optB88-vdW predicts that a (001) film of NiSi (about 11 Å thick) has a vacuum work function of 4.83 eV.
GGA-PBEsol predicts that the (11-20) surface of Ni3Ge2 (P-6m2) (7.7 Å film) has a vacuum work function of 4.91 eV.
r²SCAN predicts that WMo(010) (Cmmm) (13.5 Å slab) has a vacuum work function of 4.70 eV.
GGA-PBE gives GeSiCSn(112̄0) (R3m) (5.7 Å slab) a vacuum work function of 4.77 eV.
PW91 gives the (001) surface of C54 TiSi2 (Fddd) (10.6 Å film) a vacuum work function of 3.72 eV. As measured, TiSi2 (Fddd) has a work function of 3.95 eV.
GGA-PBE gives Nb₂AsP(100) (Imm2) (10.1 Å slab) a vacuum work function of 4.55 eV.
PBE+D3(BJ) predicts that a sheet of TiSSe (P3m1) (N = 3 layers) (remark: doubtful) has a vacuum work function of 5.40 eV.
r²SCAN predicts that the (001) surface of MnAu2 (I4/mmm) (8.7 Å film) has a vacuum work function of 4.71 eV.
r²SCAN gives TiNbCN(110) (P4/mmm) (4.3 Å slab) a vacuum work function of 2.95 eV.
GGA-PBE gives Cl_Se (6-fold site) in a sheet of LiSbSe₂ (substituted fraction x = 1/16) (remark: doubtful) a vacuum work function of 4.41 eV.
HSE gives a (111) film of elemental tin (thickness of about 8 Å, with substitution of the outermost Sn by Sb) (remark: doubtful: this k-mesh is coarse for a metal) a vacuum work function of 4.60 eV.
GGA-PBE gives a (100) film of Zr3Si2 (about 11 Å thick, with C for the outermost Si) a vacuum work function of 3.31 eV.